Relaxed structures from a DFT study of these cases:
- a 2-atom Re cluster on Mo(110)
- a single Re adatom on Mo(110)
- a 3-atom Re cluster on Mo(110)
- a 4-atom Re cluster on Mo(110)
- a 5-atom Re cluster on Mo(110)
- a 6-atom Re cluster on Mo(110)

They can include metastable forms and reference structures, such as a clean host or a free molecule. Learned potentials proposed many of the starting structures, and made any amorphous part.

A slab (Mo96Re3), relaxed in PBEsol with the first 48 atoms held:
99
Lattice="10.8412 -7.6659 0 7.2275 10.2212 0 0 0 25.0901" pbc="T T F"
Mo 7.227 -5.111 1.991
Mo 9.938 -5.111 1.991
Mo 3.614 -2.555 1.991
Mo 6.324 -2.555 1.991
Mo 9.034 -2.555 1.991
Mo 11.745 -2.555 1.991
Mo 0 0 1.991
Mo 2.71 0 1.991
Mo 5.42 0 1.991
Mo 8.13 0 1.991
Mo 10.841 0 1.991
Mo 13.552 0 1.991
Mo 1.807 2.555 1.991
Mo 4.517 2.555 1.991
Mo 7.227 2.555 1.991
Mo 9.937 2.555 1.991
Mo 12.649 2.555 1.991
Mo 15.359 2.555 1.991
Mo 3.614 5.111 1.991
Mo 6.324 5.111 1.991
Mo 9.035 5.111 1.991
Mo 11.745 5.111 1.991
Mo 5.42 7.666 1.991
Mo 8.13 7.666 1.991
Mo 9.034 -6.388 4.205
Mo 5.42 -3.833 4.205
Mo 8.13 -3.833 4.205
Mo 10.841 -3.833 4.205
Mo 1.807 -1.277 4.205
Mo 4.517 -1.277 4.205
Mo 7.227 -1.278 4.205
Mo 9.938 -1.278 4.205
Mo 12.649 -1.277 4.205
Mo 0.903 1.277 4.205
Mo 3.614 1.277 4.205
Mo 6.324 1.277 4.205
Mo 9.034 1.277 4.205
Mo 11.745 1.277 4.205
Mo 14.455 1.277 4.205
Mo 2.71 3.833 4.205
Mo 5.42 3.833 4.205
Mo 8.13 3.833 4.205
Mo 10.841 3.833 4.205
Mo 13.552 3.833 4.205
Mo 4.517 6.388 4.205
Mo 7.227 6.388 4.205
Mo 9.938 6.388 4.205
Mo 6.324 8.944 4.205
Mo 7.224 -5.105 6.424
Mo 9.964 -5.073 6.39
Mo 3.613 -2.556 6.436
Mo 6.325 -2.554 6.435
Mo 9.035 -2.533 6.4
Mo 11.753 -2.543 6.431
Mo 0.006 -0.002 6.424
Mo 2.711 0.002 6.435
Mo 5.413 -0.011 6.422
Mo 8.124 0.006 6.419
Mo 10.831 0.003 6.426
Mo 13.542 -0.013 6.406
Mo 16.237 -0.012 6.399
Mo 12.645 2.528 6.399
Mo 1.828 2.563 6.4
Mo 4.525 2.551 6.419
Mo 7.226 2.553 6.413
Mo 9.935 2.557 6.421
Mo 15.361 2.559 6.427
Mo 3.62 5.102 6.426
Mo 6.327 5.108 6.421
Mo 9.035 5.112 6.417
Mo 11.739 5.101 6.428
Mo 8.124 7.658 6.428
Mo 10.868 -3.796 8.514
Mo 9.907 -1.268 8.529
Mo 12.672 -1.245 8.521
Mo 6.312 1.261 8.536
Mo 9.019 1.28 8.541
Mo 11.741 1.287 8.522
Mo 2.729 3.807 8.529
Mo 5.428 3.819 8.541
Mo 8.114 3.81 8.538
Mo 4.528 6.388 8.522
Mo 9.107 -6.285 8.62
Mo 8.137 -3.824 8.61
Mo 4.503 -1.298 8.574
Mo 7.216 -1.277 8.559
Mo 0.91 1.286 8.61
Mo 3.618 1.267 8.559
Mo 14.474 1.305 8.635
Mo 10.815 3.842 8.553
Mo 13.49 3.826 8.643
Mo 7.245 6.366 8.553
Mo 9.939 6.39 8.56
Mo 12.623 6.382 8.632
Mo 6.338 8.884 8.643
Mo 9.037 8.918 8.632
Re 17.969 2.526 10.449
Re 14.46 5.007 10.449
Re 15.461 2.701 10.492

A slab (Mo96Re4), relaxed in r2SCAN+rVV10 with the first 48 atoms held:
100
Lattice="10.8887 -7.6995 0 7.2591 10.266 0 0 0 25.2" pbc="T T F"
Mo 7.259 -5.133 2
Mo 9.981 -5.133 2
Mo 3.63 -2.566 2
Mo 6.352 -2.566 2
Mo 9.074 -2.566 2
Mo 11.796 -2.566 2
Mo 0 0 2
Mo 2.722 0 2
Mo 5.444 0 2
Mo 8.166 0 2
Mo 10.889 0 2
Mo 13.611 0 2
Mo 1.815 2.566 2
Mo 4.537 2.566 2
Mo 7.259 2.566 2
Mo 9.981 2.566 2
Mo 12.704 2.566 2
Mo 15.426 2.566 2
Mo 3.63 5.133 2
Mo 6.352 5.133 2
Mo 9.074 5.133 2
Mo 11.796 5.133 2
Mo 5.444 7.7 2
Mo 8.166 7.7 2
Mo 9.074 -6.416 4.223
Mo 5.444 -3.85 4.223
Mo 8.166 -3.85 4.223
Mo 10.889 -3.85 4.223
Mo 1.815 -1.283 4.223
Mo 4.537 -1.283 4.223
Mo 7.259 -1.283 4.223
Mo 9.981 -1.283 4.223
Mo 12.704 -1.283 4.223
Mo 0.907 1.283 4.223
Mo 3.63 1.283 4.223
Mo 6.352 1.283 4.223
Mo 9.074 1.283 4.223
Mo 11.796 1.283 4.223
Mo 14.518 1.283 4.223
Mo 2.722 3.85 4.223
Mo 5.444 3.85 4.223
Mo 8.166 3.85 4.223
Mo 10.889 3.85 4.223
Mo 13.611 3.85 4.223
Mo 4.537 6.416 4.223
Mo 7.259 6.416 4.223
Mo 9.981 6.416 4.223
Mo 6.352 8.983 4.223
Mo 9.976 -5.127 6.448
Mo 6.359 -2.569 6.448
Mo 9.074 -2.567 6.444
Mo 11.789 -2.564 6.448
Mo 3.641 -2.55 6.448
Mo 0.012 0.017 6.448
Mo 2.739 0.024 6.44
Mo 8.172 -0.006 6.448
Mo 4.52 2.542 6.44
Mo 7.247 2.55 6.448
Mo 3.618 5.116 6.448
Mo 6.336 5.112 6.409
Mo 8.182 7.721 6.409
Mo 12.69 -5.123 6.456
Mo 5.458 -0.01 6.456
Mo 10.89 0.003 6.451
Mo 13.61 -0.002 6.463
Mo 16.332 0.001 6.458
Mo 9.98 2.565 6.463
Mo 12.703 2.566 6.484
Mo 15.427 2.568 6.463
Mo 9.075 5.132 6.458
Mo 11.797 5.135 6.463
Mo 14.516 5.13 6.451
Mo 11.766 -6.408 8.578
Mo 8.162 -3.857 8.582
Mo 10.87 -3.837 8.588
Mo 13.593 -3.824 8.578
Mo 1.823 -1.272 8.622
Mo 4.554 -1.309 8.578
Mo 7.277 -1.296 8.588
Mo 9.986 -1.276 8.582
Mo 12.7 -1.269 8.608
Mo 3.63 1.283 8.551
Mo 6.382 1.275 8.578
Mo 9.089 1.285 8.608
Mo 11.805 1.296 8.599
Mo 5.436 3.838 8.622
Mo 13.602 3.837 8.599
Mo 16.318 3.848 8.608
Mo 7.259 6.416 8.588
Mo 12.707 6.402 8.608
Mo 15.367 -1.286 8.672
Mo 14.547 1.263 8.7
Mo 17.224 1.339 8.672
Mo 8.183 3.794 8.672
Mo 10.859 3.87 8.7
Mo 10.04 6.419 8.672
Re 6.309 5.073 10.573
Re 8.767 5.35 10.588
Re 5.751 7.482 10.588
Re 8.209 7.76 10.573

A slab (Mo96Re4), relaxed in r2SCAN+rVV10 with the first 48 atoms held:
100
Lattice="10.8887 -7.6995 0 7.2591 10.266 0 0 0 25.2" pbc="T T F"
Mo 7.259 -5.133 2
Mo 9.981 -5.133 2
Mo 3.63 -2.566 2
Mo 6.352 -2.566 2
Mo 9.074 -2.566 2
Mo 11.796 -2.566 2
Mo 0 0 2
Mo 2.722 0 2
Mo 5.444 0 2
Mo 8.166 0 2
Mo 10.889 0 2
Mo 13.611 0 2
Mo 1.815 2.566 2
Mo 4.537 2.566 2
Mo 7.259 2.566 2
Mo 9.981 2.566 2
Mo 12.704 2.566 2
Mo 15.426 2.566 2
Mo 3.63 5.133 2
Mo 6.352 5.133 2
Mo 9.074 5.133 2
Mo 11.796 5.133 2
Mo 5.444 7.7 2
Mo 8.166 7.7 2
Mo 9.074 -6.416 4.223
Mo 5.444 -3.85 4.223
Mo 8.166 -3.85 4.223
Mo 10.889 -3.85 4.223
Mo 1.815 -1.283 4.223
Mo 4.537 -1.283 4.223
Mo 7.259 -1.283 4.223
Mo 9.981 -1.283 4.223
Mo 12.704 -1.283 4.223
Mo 0.907 1.283 4.223
Mo 3.63 1.283 4.223
Mo 6.352 1.283 4.223
Mo 9.074 1.283 4.223
Mo 11.796 1.283 4.223
Mo 14.518 1.283 4.223
Mo 2.722 3.85 4.223
Mo 5.444 3.85 4.223
Mo 8.166 3.85 4.223
Mo 10.889 3.85 4.223
Mo 13.611 3.85 4.223
Mo 4.537 6.416 4.223
Mo 7.259 6.416 4.223
Mo 9.981 6.416 4.223
Mo 6.352 8.983 4.223
Mo 10.898 -7.672 6.448
Mo 7.289 -5.115 6.414
Mo 9.996 -5.106 6.445
Mo 9.079 -2.548 6.449
Mo 5.441 0.001 6.446
Mo 10.873 -0.012 6.449
Mo 13.59 -0.023 6.445
Mo 16.31 -0.017 6.448
Mo 12.696 2.532 6.414
Mo 4.536 2.567 6.447
Mo 7.257 2.569 6.446
Mo 9.08 5.132 6.449
Mo 11.786 5.14 6.444
Mo 10.892 7.694 6.449
Mo 6.347 -2.555 6.451
Mo 11.802 -2.571 6.47
Mo 2.724 -0.008 6.451
Mo 8.157 0.007 6.452
Mo 1.824 2.568 6.46
Mo 9.969 2.567 6.451
Mo 15.429 2.564 6.461
Mo 3.631 5.124 6.46
Mo 6.36 5.133 6.451
Mo 8.181 7.689 6.46
Mo 10.881 -3.881 8.6
Mo 8.178 -3.758 8.595
Mo 1.866 -1.298 8.623
Mo 4.55 -1.291 8.594
Mo 9.986 -1.287 8.557
Mo 12.731 -1.265 8.6
Mo 7.228 -1.239 8.608
Mo 0.94 1.242 8.598
Mo 11.714 1.241 8.595
Mo 3.633 1.288 8.584
Mo 6.344 1.288 8.594
Mo 9.021 1.298 8.608
Mo 2.732 3.843 8.588
Mo 5.441 3.845 8.584
Mo 8.178 3.84 8.593
Mo 13.521 3.913 8.569
Mo 4.587 6.399 8.598
Mo 7.29 6.373 8.623
Mo 10.021 6.389 8.597
Mo 6.497 8.88 8.597
Mo 5.471 -3.801 8.654
Mo 10.852 3.808 8.654
Mo 14.57 1.288 8.783
Mo 16.345 3.799 8.783
Re 13.093 2.408 10.445
Re 14.798 4.818 10.445
Re 15.991 2.167 10.597
Re 14.525 3.203 12.194

A slab (Mo96Re4), relaxed in RPBE with the first 48 atoms held:
100
Lattice="10.9981 -7.7769 0 7.3321 10.3691 0 0 0 25.4533" pbc="T T F"
Mo 7.332 -5.185 2.02
Mo 10.081 -5.185 2.02
Mo 3.667 -2.592 2.02
Mo 6.416 -2.592 2.02
Mo 9.165 -2.592 2.02
Mo 11.915 -2.592 2.02
Mo 0 0 2.02
Mo 2.749 0 2.02
Mo 5.499 0 2.02
Mo 8.248 0 2.02
Mo 10.998 0 2.02
Mo 13.748 0 2.02
Mo 1.833 2.592 2.02
Mo 4.583 2.592 2.02
Mo 7.332 2.592 2.02
Mo 10.081 2.592 2.02
Mo 12.832 2.592 2.02
Mo 15.581 2.592 2.02
Mo 3.667 5.185 2.02
Mo 6.416 5.185 2.02
Mo 9.165 5.185 2.02
Mo 11.915 5.185 2.02
Mo 5.499 7.777 2.02
Mo 8.248 7.777 2.02
Mo 9.165 -6.481 4.265
Mo 5.499 -3.889 4.265
Mo 8.248 -3.889 4.265
Mo 10.998 -3.889 4.265
Mo 1.833 -1.296 4.265
Mo 4.583 -1.296 4.265
Mo 7.332 -1.296 4.265
Mo 10.081 -1.296 4.265
Mo 12.832 -1.296 4.265
Mo 0.916 1.296 4.265
Mo 3.667 1.296 4.265
Mo 6.416 1.296 4.265
Mo 9.165 1.296 4.265
Mo 11.915 1.296 4.265
Mo 14.664 1.296 4.265
Mo 2.749 3.889 4.265
Mo 5.499 3.889 4.265
Mo 8.248 3.889 4.265
Mo 10.998 3.889 4.265
Mo 13.748 3.889 4.265
Mo 4.583 6.48 4.265
Mo 7.332 6.48 4.265
Mo 10.081 6.48 4.265
Mo 6.416 9.073 4.265
Mo 10.076 -5.179 6.513
Mo 12.818 -5.175 6.52
Mo 3.677 -2.574 6.512
Mo 6.422 -2.596 6.513
Mo 9.165 -2.592 6.509
Mo 11.908 -2.589 6.513
Mo 0.013 0.016 6.512
Mo 2.767 0.025 6.503
Mo 5.513 -0.01 6.52
Mo 8.254 -0.005 6.513
Mo 11 0.003 6.516
Mo 13.749 -0.002 6.529
Mo 4.565 2.567 6.503
Mo 7.319 2.576 6.512
Mo 10.079 2.593 6.529
Mo 12.831 2.592 6.55
Mo 15.583 2.592 6.529
Mo 3.655 5.167 6.512
Mo 6.4 5.163 6.475
Mo 9.164 5.185 6.528
Mo 11.913 5.186 6.529
Mo 14.662 5.181 6.516
Mo 5.5 7.776 6.528
Mo 8.264 7.798 6.474
Mo 3.666 1.296 8.626
Mo 11.885 -6.474 8.653
Mo 8.244 -3.895 8.661
Mo 10.98 -3.876 8.664
Mo 13.731 -3.863 8.653
Mo 1.84 -1.286 8.706
Mo 4.599 -1.321 8.653
Mo 7.35 -1.309 8.664
Mo 10.086 -1.29 8.661
Mo 12.826 -1.283 8.684
Mo 6.445 1.289 8.653
Mo 9.179 1.296 8.684
Mo 11.924 1.309 8.676
Mo 5.492 3.878 8.706
Mo 13.739 3.876 8.676
Mo 16.483 3.889 8.684
Mo 7.332 6.481 8.684
Mo 12.836 6.468 8.684
Mo 15.519 -1.302 8.758
Mo 14.692 1.276 8.779
Mo 17.398 1.356 8.758
Mo 8.264 3.829 8.758
Mo 10.97 3.908 8.779
Mo 10.143 6.486 8.758
Re 6.364 5.111 10.693
Re 8.844 5.411 10.688
Re 5.82 7.55 10.688
Re 8.3 7.85 10.693

A slab (Mo96Re4), relaxed in PBEsol with the first 48 atoms held:
100
Lattice="10.8412 -7.6659 0 7.2275 10.2212 0 0 0 25.0901" pbc="T T F"
Mo 7.227 -5.111 1.991
Mo 9.938 -5.111 1.991
Mo 3.614 -2.555 1.991
Mo 6.324 -2.555 1.991
Mo 9.034 -2.555 1.991
Mo 11.745 -2.555 1.991
Mo 0 0 1.991
Mo 2.71 0 1.991
Mo 5.42 0 1.991
Mo 8.13 0 1.991
Mo 10.841 0 1.991
Mo 13.552 0 1.991
Mo 1.807 2.555 1.991
Mo 4.517 2.555 1.991
Mo 7.227 2.555 1.991
Mo 9.937 2.555 1.991
Mo 12.649 2.555 1.991
Mo 15.359 2.555 1.991
Mo 3.614 5.111 1.991
Mo 6.324 5.111 1.991
Mo 9.035 5.111 1.991
Mo 11.745 5.111 1.991
Mo 5.42 7.666 1.991
Mo 8.13 7.666 1.991
Mo 9.034 -6.388 4.205
Mo 5.42 -3.833 4.205
Mo 8.13 -3.833 4.205
Mo 10.841 -3.833 4.205
Mo 1.807 -1.277 4.205
Mo 4.517 -1.277 4.205
Mo 7.227 -1.278 4.205
Mo 9.938 -1.278 4.205
Mo 12.649 -1.277 4.205
Mo 0.903 1.277 4.205
Mo 3.614 1.277 4.205
Mo 6.324 1.277 4.205
Mo 9.034 1.277 4.205
Mo 11.745 1.277 4.205
Mo 14.455 1.277 4.205
Mo 2.71 3.833 4.205
Mo 5.42 3.833 4.205
Mo 8.13 3.833 4.205
Mo 10.841 3.833 4.205
Mo 13.552 3.833 4.205
Mo 4.517 6.388 4.205
Mo 7.227 6.388 4.205
Mo 9.938 6.388 4.205
Mo 6.324 8.944 4.205
Mo 9.931 -5.106 6.416
Mo 12.635 -5.101 6.423
Mo 6.33 -2.56 6.416
Mo 9.034 -2.555 6.412
Mo 11.739 -2.551 6.416
Mo 3.624 -2.54 6.415
Mo 0.011 0.015 6.415
Mo 2.726 0.023 6.409
Mo 5.434 -0.009 6.423
Mo 8.137 -0.004 6.417
Mo 10.844 0.003 6.418
Mo 13.553 0 6.432
Mo 4.501 2.533 6.409
Mo 7.217 2.54 6.415
Mo 9.937 2.556 6.432
Mo 15.359 2.554 6.432
Mo 3.603 5.096 6.415
Mo 6.309 5.09 6.38
Mo 9.033 5.111 6.433
Mo 11.743 5.111 6.432
Mo 14.452 5.107 6.418
Mo 5.422 7.665 6.433
Mo 8.146 7.687 6.38
Mo 12.648 2.555 6.451
Mo 11.716 -6.377 8.532
Mo 8.127 -3.839 8.538
Mo 10.823 -3.82 8.54
Mo 13.532 -3.81 8.532
Mo 4.537 -1.3 8.532
Mo 7.246 -1.291 8.54
Mo 9.942 -1.272 8.538
Mo 3.614 1.278 8.508
Mo 6.352 1.266 8.532
Mo 1.819 -1.26 8.579
Mo 12.639 -1.266 8.563
Mo 15.291 -1.29 8.63
Mo 9.048 1.273 8.562
Mo 11.753 1.29 8.552
Mo 17.155 1.346 8.63
Mo 5.408 3.816 8.579
Mo 8.141 3.765 8.63
Mo 13.543 3.821 8.552
Mo 16.248 3.838 8.563
Mo 7.227 6.388 8.554
Mo 10.005 6.401 8.63
Mo 12.657 6.377 8.563
Mo 14.48 1.26 8.652
Mo 10.816 3.851 8.652
Re 6.271 5.036 10.535
Re 8.722 5.332 10.526
Re 5.734 7.444 10.526
Re 8.184 7.74 10.535

A slab (Mo96Re4), relaxed in RPBE with the first 48 atoms held:
100
Lattice="10.9981 -7.7769 0 7.3321 10.3691 0 0 0 25.4533" pbc="T T F"
Mo 7.332 -5.185 2.02
Mo 10.081 -5.185 2.02
Mo 3.667 -2.592 2.02
Mo 6.416 -2.592 2.02
Mo 9.165 -2.592 2.02
Mo 11.915 -2.592 2.02
Mo 0 0 2.02
Mo 2.749 0 2.02
Mo 5.499 0 2.02
Mo 8.248 0 2.02
Mo 10.998 0 2.02
Mo 13.748 0 2.02
Mo 1.833 2.592 2.02
Mo 4.583 2.592 2.02
Mo 7.332 2.592 2.02
Mo 10.081 2.592 2.02
Mo 12.832 2.592 2.02
Mo 15.581 2.592 2.02
Mo 3.667 5.185 2.02
Mo 6.416 5.185 2.02
Mo 9.165 5.185 2.02
Mo 11.915 5.185 2.02
Mo 5.499 7.777 2.02
Mo 8.248 7.777 2.02
Mo 9.165 -6.481 4.265
Mo 5.499 -3.889 4.265
Mo 8.248 -3.889 4.265
Mo 10.998 -3.889 4.265
Mo 1.833 -1.296 4.265
Mo 4.583 -1.296 4.265
Mo 7.332 -1.296 4.265
Mo 10.081 -1.296 4.265
Mo 12.832 -1.296 4.265
Mo 0.916 1.296 4.265
Mo 3.667 1.296 4.265
Mo 6.416 1.296 4.265
Mo 9.165 1.296 4.265
Mo 11.915 1.296 4.265
Mo 14.664 1.296 4.265
Mo 2.749 3.889 4.265
Mo 5.499 3.889 4.265
Mo 8.248 3.889 4.265
Mo 10.998 3.889 4.265
Mo 13.748 3.889 4.265
Mo 4.583 6.48 4.265
Mo 7.332 6.48 4.265
Mo 10.081 6.48 4.265
Mo 6.416 9.073 4.265
Mo 11.002 -7.747 6.513
Mo 7.364 -5.166 6.476
Mo 10.095 -5.156 6.509
Mo 6.413 -2.582 6.516
Mo 9.172 -2.574 6.512
Mo 11.921 -2.597 6.533
Mo 2.751 -0.008 6.515
Mo 5.496 0.001 6.511
Mo 8.24 0.006 6.517
Mo 10.983 -0.013 6.512
Mo 13.726 -0.022 6.51
Mo 16.47 -0.014 6.513
Mo 1.842 2.593 6.524
Mo 4.582 2.593 6.511
Mo 7.33 2.595 6.511
Mo 10.071 2.591 6.516
Mo 12.824 2.556 6.476
Mo 15.581 2.592 6.527
Mo 3.668 5.176 6.524
Mo 6.424 5.186 6.515
Mo 9.173 5.184 6.515
Mo 11.907 5.19 6.512
Mo 8.26 7.769 6.527
Mo 11.001 7.77 6.515
Mo 10.086 -1.3 8.633
Mo 10.991 -3.921 8.673
Mo 5.529 -3.836 8.731
Mo 8.263 -3.801 8.684
Mo 1.881 -1.309 8.696
Mo 4.596 -1.303 8.672
Mo 7.303 -1.253 8.683
Mo 12.859 -1.279 8.673
Mo 0.947 1.257 8.671
Mo 3.672 1.299 8.661
Mo 6.407 1.302 8.673
Mo 9.115 1.309 8.682
Mo 11.838 1.254 8.684
Mo 10.959 3.842 8.731
Mo 2.759 3.882 8.663
Mo 5.498 3.882 8.661
Mo 8.26 3.878 8.672
Mo 13.655 3.954 8.662
Mo 7.361 6.44 8.696
Mo 4.63 6.465 8.671
Mo 10.121 6.453 8.674
Mo 6.55 8.978 8.687
Mo 14.712 1.309 8.884
Mo 16.501 3.839 8.884
Re 13.219 2.439 10.563
Re 14.938 4.87 10.563
Re 16.145 2.193 10.72
Re 14.665 3.24 12.338

A slab (Mo96Re4), relaxed in PBEsol with the first 48 atoms held:
100
Lattice="10.8412 -7.6659 0 7.2275 10.2212 0 0 0 25.0901" pbc="T T F"
Mo 7.227 -5.111 1.991
Mo 9.938 -5.111 1.991
Mo 3.614 -2.555 1.991
Mo 6.324 -2.555 1.991
Mo 9.034 -2.555 1.991
Mo 11.745 -2.555 1.991
Mo 0 0 1.991
Mo 2.71 0 1.991
Mo 5.42 0 1.991
Mo 8.13 0 1.991
Mo 10.841 0 1.991
Mo 13.552 0 1.991
Mo 1.807 2.555 1.991
Mo 4.517 2.555 1.991
Mo 7.227 2.555 1.991
Mo 9.937 2.555 1.991
Mo 12.649 2.555 1.991
Mo 15.359 2.555 1.991
Mo 3.614 5.111 1.991
Mo 6.324 5.111 1.991
Mo 9.035 5.111 1.991
Mo 11.745 5.111 1.991
Mo 5.42 7.666 1.991
Mo 8.13 7.666 1.991
Mo 9.034 -6.388 4.205
Mo 5.42 -3.833 4.205
Mo 8.13 -3.833 4.205
Mo 10.841 -3.833 4.205
Mo 1.807 -1.277 4.205
Mo 4.517 -1.277 4.205
Mo 7.227 -1.278 4.205
Mo 9.938 -1.278 4.205
Mo 12.649 -1.277 4.205
Mo 0.903 1.277 4.205
Mo 3.614 1.277 4.205
Mo 6.324 1.277 4.205
Mo 9.034 1.277 4.205
Mo 11.745 1.277 4.205
Mo 14.455 1.277 4.205
Mo 2.71 3.833 4.205
Mo 5.42 3.833 4.205
Mo 8.13 3.833 4.205
Mo 10.841 3.833 4.205
Mo 13.552 3.833 4.205
Mo 4.517 6.388 4.205
Mo 7.227 6.388 4.205
Mo 9.938 6.388 4.205
Mo 6.324 8.944 4.205
Mo 10.846 -7.639 6.415
Mo 7.257 -5.092 6.381
Mo 9.95 -5.087 6.415
Mo 11.751 -2.56 6.439
Mo 6.319 -2.543 6.42
Mo 9.039 -2.539 6.418
Mo 2.711 -0.008 6.419
Mo 5.416 0.001 6.413
Mo 8.123 0.006 6.421
Mo 10.827 -0.01 6.419
Mo 13.533 -0.019 6.415
Mo 16.238 -0.014 6.415
Mo 12.64 2.521 6.381
Mo 1.814 2.555 6.427
Mo 4.516 2.556 6.415
Mo 7.225 2.559 6.413
Mo 9.925 2.556 6.419
Mo 15.36 2.554 6.43
Mo 3.617 5.104 6.428
Mo 6.332 5.113 6.419
Mo 9.041 5.11 6.418
Mo 11.735 5.118 6.415
Mo 8.144 7.657 6.431
Mo 10.844 7.66 6.418
Mo 4.528 -1.284 8.55
Mo 9.943 -1.282 8.515
Mo 3.62 1.281 8.537
Mo 6.316 1.283 8.549
Mo 2.716 3.829 8.543
Mo 5.42 3.826 8.537
Mo 8.14 3.825 8.55
Mo 13.46 3.897 8.517
Mo 10.84 -3.863 8.554
Mo 5.451 -3.78 8.61
Mo 8.15 -3.743 8.555
Mo 1.859 -1.292 8.574
Mo 12.676 -1.266 8.554
Mo 7.198 -1.231 8.56
Mo 0.935 1.241 8.55
Mo 11.666 1.23 8.555
Mo 8.981 1.29 8.56
Mo 10.801 3.787 8.61
Mo 7.259 6.344 8.574
Mo 4.562 6.371 8.55
Mo 9.976 6.362 8.553
Mo 6.454 8.852 8.553
Mo 14.498 1.285 8.742
Mo 16.269 3.79 8.742
Re 13.014 2.408 10.397
Re 14.716 4.815 10.397
Re 15.918 2.159 10.557
Re 14.451 3.197 12.142

A slab (Mo96Re5), relaxed in r2SCAN+rVV10 with the first 48 atoms held:
101
Lattice="10.8887 -7.6995 0 7.2591 10.266 0 0 0 25.2" pbc="T T F"
Mo 7.259 -5.133 2
Mo 9.981 -5.133 2
Mo 3.63 -2.566 2
Mo 6.352 -2.566 2
Mo 9.074 -2.566 2
Mo 11.796 -2.566 2
Mo 0 0 2
Mo 2.722 0 2
Mo 5.444 0 2
Mo 8.166 0 2
Mo 10.889 0 2
Mo 13.611 0 2
Mo 1.815 2.566 2
Mo 4.537 2.566 2
Mo 7.259 2.566 2
Mo 9.981 2.566 2
Mo 12.704 2.566 2
Mo 15.426 2.566 2
Mo 3.63 5.133 2
Mo 6.352 5.133 2
Mo 9.074 5.133 2
Mo 11.796 5.133 2
Mo 5.444 7.7 2
Mo 8.166 7.7 2
Mo 9.074 -6.416 4.223
Mo 5.444 -3.85 4.223
Mo 8.166 -3.85 4.223
Mo 10.889 -3.85 4.223
Mo 1.815 -1.283 4.223
Mo 4.537 -1.283 4.223
Mo 7.259 -1.283 4.223
Mo 9.981 -1.283 4.223
Mo 12.704 -1.283 4.223
Mo 0.907 1.283 4.223
Mo 3.63 1.283 4.223
Mo 6.352 1.283 4.223
Mo 9.074 1.283 4.223
Mo 11.796 1.283 4.223
Mo 14.518 1.283 4.223
Mo 2.722 3.85 4.223
Mo 5.444 3.85 4.223
Mo 8.166 3.85 4.223
Mo 10.889 3.85 4.223
Mo 13.611 3.85 4.223
Mo 4.537 6.416 4.223
Mo 7.259 6.416 4.223
Mo 9.981 6.416 4.223
Mo 6.352 8.983 4.223
Mo 9.076 -2.553 6.45
Mo 11.803 -2.566 6.446
Mo 14.514 -2.564 6.446
Mo 6.364 -2.543 6.411
Mo 2.74 0.018 6.426
Mo 5.465 0.017 6.447
Mo 8.185 0.016 6.444
Mo 13.622 -0.004 6.449
Mo 9.969 2.536 6.436
Mo 12.695 2.551 6.45
Mo 6.332 5.126 6.434
Mo 9.046 5.098 6.426
Mo 11.782 5.106 6.403
Mo 7.261 -5.133 6.466
Mo 9.981 -5.126 6.461
Mo 12.696 -5.127 6.456
Mo 3.63 -2.561 6.451
Mo 0.005 0.009 6.492
Mo 10.901 -0.01 6.454
Mo 4.531 2.574 6.452
Mo 7.245 2.566 6.461
Mo 15.431 2.562 6.469
Mo 5.448 7.699 6.467
Mo 8.163 7.7 6.468
Mo 11.772 -6.402 8.609
Mo 5.435 -3.842 8.6
Mo 10.887 -3.846 8.6
Mo 9.997 -1.305 8.58
Mo 12.716 -1.279 8.582
Mo 4.53 -1.222 8.65
Mo 3.614 1.292 8.578
Mo 6.325 1.283 8.575
Mo 9.084 1.26 8.556
Mo 11.831 1.27 8.585
Mo 14.548 1.292 8.62
Mo 8.144 3.834 8.572
Mo 10.879 3.815 8.625
Mo 2.728 3.852 8.588
Mo 5.421 3.887 8.578
Mo 9.929 6.315 8.628
Mo 4.553 6.43 8.596
Mo 9.045 -6.393 8.706
Mo 8.226 -3.833 8.68
Mo 1.825 -1.259 8.736
Mo 7.266 -1.281 8.655
Mo 17.24 1.327 8.695
Mo 13.627 3.798 8.68
Mo 7.277 6.429 8.68
Re 10.99 7.457 10.54
Re 8.356 7.675 10.524
Re 6.956 -4.914 10.597
Re 6.31 -2.523 10.588
Re 11.748 5.085 10.587
